RuF5 on CH3-precovered Ru(0001) (5.9 CH3/nm²) (lateral cell area: 1.02 nm²) was studied in rev-vdW-DF2, where its net atoms-in-molecules (AIM) charge of the adsorbate equals -1.64 e, its work-function difference between the surface with and without the adsorbate equals 1.82 eV and its maximum harmonic vibrational wavenumber of the adsorbate equals 582 cm-1.